Crystal	Case	Functional	Remark	Transition-state energy relative to the gas-phase reactant [eV]
loss of one H atom from adsorbed SiH3N(CH3)2 to the Co/Si-terminated CoSi2(110) surface, leaving SiH2N(CH3)2* and H*	-	rev-vdW-DF2	this method missed its lab check; it probably has a faster way to split; DFT didn't follow the whole path	-0.82
Mo(N(CH3)2)4* → Mo(N(CH3)2)3* + N(CH3)2* on Si-precovered Mo(110) (11.4 Si nm⁻²)	slab area 1.75 × 10⁻¹⁴ cm² per cell	RPBE//rev-vdW-DF2	the surface itself rearranges; DFT didn't follow the whole path	1.02
(CH3)3CNH2* → CH3C(CH2)(CH3)NH2* + H* on Cp-precovered Ru(0001) (1.9 Cp/nm²)	slab area 1.59 × 10⁻¹⁴ cm² per cell	r²SCAN+rVV10//rev-vdW-DF2	the same calculation in rev-vdW-DF2 missed its lab check on clean surfaces' barriers; any barrier to entering the layer is left out	-0.61
CH3CH2I* → CH2CH2I* + H* on Cp-precovered Ir(111) (1.9 Cp/nm²)	slab area 1.61 × 10⁻¹⁴ cm² per cell	RPBE//rev-vdW-DF2	the layer has a lower arrangement that the search missed; any barrier to entering the layer is left out; further bonds break past the saddle	0.61